P6/mmm TaB2(10-12) on I-42d CuPN2(101) by r²SCAN+rVV10 with HSE06 band edges (remark: this method failed a lab check: a barrier's change between two metals on one substrate) → Schottky barrier Φn 1.91 eV, Schottky barrier Φp 1.38 eV
P63/mmc Ti3Al(0001) on P4/nmm BaZrN2(001) by r²SCAN+rVV10 with HSE06 band edges (remark: this method failed a lab check: a barrier's change between two metals on one substrate) → Schottky barrier Φn 0.102 eV, Schottky barrier Φp 1.88 eV